DFT results

DFT-r2SCAN predicts that the O-decorated Σ13 [001](320) symmetrical tilt boundary in fcc copper (interstitial solute, areal density 4.34 nm⁻²) (remark: the solute changed the boundary's structure) has a shortest O-Cu distance of 1.96 Å, a Bader charge of the O solute of -1.12 e and an expansion normal to the boundary, relative to the clean one of 0.31 Å.